methylated amorphous SiO$_{2}$ as a model for SiOCH, with 2.8 Si–CH$_{3}$ nm⁻² and 1.4 OH nm⁻², reaction O-H* + Ru(acac)3 → O-Ru(acac)2* + Hacac (Ru(acac)3 = tris(acetylacetonato)ruthenium) at a full inhibitor layer of (dimethylamino)trimethylsilane (bound by SiMe3(NMe2) + H* → SiC3H9* + C2H7N; 0.7 per nm²), 1.45 nm² supercell by optB88-vdW//r2SCAN+rVV10 (remark: not checked against measurements; an unconfirmed saddle; one patch of a glass that a learned potential made; the slab may have a lower form) => transition-state energy referenced to the reactants at infinite separation 0.20 eV
bare W(110) surface, reaction Hf(NMe2)4 → Hf(NMe2)3* + NMe2* (Hf(NMe2)4 = tetrakis(dimethylamido)hafnium) at a full inhibitor layer of isopropanol (bound by iPrOH → C3H7O* + ½ H2; 4.0 per nm²), 1.48 nm² supercell by rev-vdW-DF2//r2SCAN+rVV10 (remark: not checked against measurements; from a constrained structure, not a true saddle) => transition-state energy referenced to the reactants at infinite separation 1.92 eV, barrier height measured from the adsorbed state 2.51 eV, increase in TS energy caused by the inhibitor, relative to the uninhibited surface, each at its best site 4.92 eV
amorphous Si$_{3}$N$_{4}$ with surface densities of 4.3 NH$_{2}$ and 4.3 NH per nm², reaction N-H* + Ru(EtCp)(dmpd) → N-Ru(dmpd)* + EtCpH (Ru(EtCp)(dmpd) = (2,4-dimethylpentadienyl)(ethylcyclopentadienyl)ruthenium) at a full inhibitor layer of acetic acid (bound by AcOH + NH2* → C2H3O2* + NH3; 4.3 per nm²), 1.16 nm² supercell by ωB97M-V//r2SCAN+rVV10 (remark: not checked against measurements; a spectator ligand has slipped on or left its metal; its edge-sharing tetrahedra may be unusually reactive; one patch of a glass that a learned potential made; the slab has a lower form) => transition-state energy referenced to the reactants at infinite separation 2.69 eV, barrier height measured from the adsorbed state 3.80 eV, increase in TS energy caused by the inhibitor, relative to the uninhibited surface, each at its best site 1.25 eV, ΔE$_{rxn}$ (separated reactants → adsorbed products) 2.72 eV
bare Ru(0001) surface, reaction RuO4 → RuO3* + O* at a full inhibitor layer of thiophene (bound by thiophene → C4H4S*; 2.5 per nm²), less one molecule per cell,, 1.57 nm² supercell by rev-vdW-DF2//r2SCAN+rVV10 (remark: not checked against measurements; an unconfirmed saddle; other bonds change too) => transition-state energy referenced to the reactants at infinite separation -3.70 eV, increase in TS energy caused by the inhibitor, relative to the uninhibited surface, each at its best site 0.83 eV
amorphous Al2O3 with 7.2 OH per nm², reaction O-H* + AlMe3 → O-AlMe2* + CH4 (AlMe3 = trimethylaluminium) at a full inhibitor layer of acetic acid (bound by AcOH + OH* → C2H3O2* + H2O; 5.4 per nm²), less one molecule per cell,, 1.11 nm² cell by optB88-vdW//r2SCAN+rVV10 (remark: not checked against measurements; an unconfirmed saddle; one patch of a glass that a learned potential made; the reference layer relaxed to a lower form; the slab has a lower form) => transition-state energy referenced to the reactants at infinite separation -0.51 eV, barrier height measured from the adsorbed state 1.00 eV, increase in TS energy caused by the inhibitor, relative to the uninhibited surface, each at its best site 0.96 eV
amorphous HfO$_{2}$ surface bearing 6.7 OH groups per nm², reaction O-H* + HfCl4 → O-HfCl3* + HCl at a full inhibitor layer of bis(dimethylamino)dimethylsilane (bound by SiMe2(NMe2)2 + H* → SiC4H12N* + C2H7N; 1.7 per nm²), 1.19 nm² supercell by ωB97M-V//r2SCAN+rVV10 (remark: not checked against measurements; one patch of a glass that a learned potential made) => transition-state energy referenced to the reactants at infinite separation -0.90 eV, barrier height measured from the adsorbed state 1.62 eV, increase in TS energy caused by the inhibitor, relative to the uninhibited surface, each at its best site 0.70 eV